Calculated properties

[DFT-HSE06] Bi2In2AuAg3Sn2 (P3m1) (remark: doubtful: it includes the strain energy of another functional's geometry): ΔH_mix relative to SnAu2InBi (P3m1) and SnAg2InBi (P3m1) = 83.71 meV atom⁻¹
[HSEsol] Hf6Nb12Al11Hg (Amm2): electronic DOS in a window of about ±0.4 eV centered on the Fermi energy = 0.529 states/eV per atom